First-principles data

Task: estimate the HSEsol result for a (101̄1) slab of Ag₄In in R3̄m (10.3 Å thick).
Answer: calculated band gap 0.00 eV

Q: What does mTASK give for S substituting for Cl in Cs2NaFeCl6 in I4/mmm (1 in 18)?
A: The net spin moment of the cell is 14 μB and the largest spin moment on one atom is 4.201 μB.

Task: estimate the PET-MAD-S 1.6 (machine-learned potential) result for a (112̄0) slab of AlNbCN in P3m1 (9.7 Å thick).
Answer: surface energy 1.84 J/m²

Q: What does HSE03 give for a neutral S-on-Se antisite (site 4 of 7) in Ti2Pt2SSe7 in P3m1 (36-atom cell) (remark: doubtful: the average over energy may be far from the value at the Fermi level itself, and can even change the other way)?
A: The density of states within about 0.4 eV of the Fermi level is 0.199 states/eV per atom.